DFT results

1. tetragonal TaNiAl2 [I4/mmm, No. 139], at 4.5 gigapascals: optB88-vdW cell volume per atom 14.6 Å³/atom
2. tetragonal SrCo2As2 [I4/mmm, No. 139], [001]–[110] shear strain: +2.25%: PBE N(E) within ~0.2 eV of EF 0.685 states/eV per atom, electron spin polarization in an energy window around EF 28.84 %, largest atomic spin magnetic moment 0.448 μ_B
3. Cd2ZnCl6, sheet, +3.6% biaxial strain in its plane: HSE06 theoretical smallest valence-to-conduction band gap at the same k-point 5.706 eV
4. orthorhombic Rb2Se3 [Cmc2_1, No. 36], -1.5% uniaxial strain parallel to [010]: vdW-DF-C09 direction-averaged hole mass mh (harmonic mean) 1.239 m_e, energy relative to the unstrained structure 0.543 meV per atom, axial stress under uniaxial loading (tensile positive) -0.377 GPa
5. HfTaCN [Pmm2]: PBEsol N(E) within ~0.4 eV of EF 0.616 states/eV per atom, energy per atom referenced to the P3m1-ordered phase with 25% unlike pairs 6.580 meV per atom
6. hcp Y [P6_3/mmc, No. 194]: MEAM (force field) lowest optical phonon frequency at Γ (imaginary shown as negative) 97.85 cm-1
7. tetragonal CsTlClBr [P4mm, No. 99]: PBE+rVV10L (remark: doubtful: it includes the strain energy of another functional's geometry) formation energy per atom -1.49 eV atom⁻¹
8. orthorhombic Sr2CuNi2O5 [Cmmm, No. 65]: r2SCAN magnetization M 0.00 μ_B/atom
9. orthorhombic Ba3HfTi2O9 [Pmm2, No. 25], (001) biaxial strain, ε = +0.8%: PBE energy relative to the unstrained structure 1.497 meV per atom, mean in-plane stress σ∥ (positive = tensile) 2.354 GPa
10. TaHf2WO8 [Cmm2]: SevenNet-l3i5 (machine-learned potential) (remark: without LO-TO splitting) maximum zone-center phonon frequency (no LO-TO splitting) 749 cm-1
11. t-ZrO2, uniaxially strained by +1% along [110], zero transverse strain: rigid-ion Morse (force field) (remark: doubtful: the result may have an error that comes from the set-up or the analysis) lowest optical phonon frequency at Γ (imaginary shown as negative) 422.2 cm-1
12. Bi2TiWO8 [C2], +1.2% uniaxial strain along [010]: PET-OMat-S+D3(BJ) (machine-learned potential) cell volume per atom 13.0 Å³/atom